HfNbO4 (P-4m2, tetragonal) was studied in PET-MAD-S 1.6 (machine-learned potential), where its average volume per atom equals 10.8 Å^3/atom.